evGW@r2SCAN run on CaO2 (C2/c), -4.5% biaxial strain parallel to (001), zero out-of-plane strain finished: calculated Eg = 7.56 eV
hybrid DFT (HSE06) run on Ba2IrZnO6 (Fm-3m), (001)-plane biaxial strain: +1% (remark: not the ground state) finished: calculated Eg = 1.54 eV
WC run on TiNbAl4 (Amm2) finished: calculated Eg = 0.00 eV
HISS run on CaScCu2Pb2 (P-3m1), +1.5% biaxial strain in the (0001) plane finished: calculated Eg = 0.00 eV
hybrid DFT (HSE06) run on AlSiCN (P3m1) finished: calculated Eg = 4.44 eV
HSE12s run on TiPdCoGa (F-43m) finished: calculated Eg = 0.00 eV
r2SCAN+D3(BJ) run on RbNaCdF6 (P312), shear strain of +1.5% between the [11-20] and [0001] directions finished: calculated Eg = 0.00 eV
r2SCAN+SOC run on In2Al2AsSb3 (P-4m2), constrained to the In2Al2PSb3 lattice finished: calculated Eg = 0.64 eV
HISS run on CrAl3 (I4/mmm) (remark: not the ground state) finished: calculated Eg = 0.00 eV
WC run on Sc2InYN4 (Cmmm) finished: calculated Eg = 0.73 eV
LAK run on Ga3AlP2N2 (Pmm2) finished: calculated Eg = 0.35 eV
evGW@r2SCAN run on Ag2ZnSiS2Se2 (C2) finished: calculated Eg = 2.12 eV
DFT (r2SCAN) run on HfTiSi2S8 (I-4m2) finished: calculated Eg = 1.07 eV
hybrid DFT (HSE06) run on Rb2ScCl5 (P4/mmm) finished: calculated Eg = 4.90 eV
r2SCAN-L run on half-Heusler MgPtSb (F-43m), (110)-plane biaxial strain: +0.5% finished: calculated Eg = 0.00 eV
HSE12s run on ZrTiTe4 (P2/m) finished: calculated Eg = 0.00 eV